{"formula": "2H-MoTe2", "sg": "P63/mmc", "xc": "r2SCAN+rVV10", "net magnetic moment μ [μB/atom]": 0.00}
{"formula": "orthorhombic LaNiRhIn", "sg": "Pmma", "xc": "r2SCAN+rVV10", "net magnetic moment μ [μB/atom]": 0.00}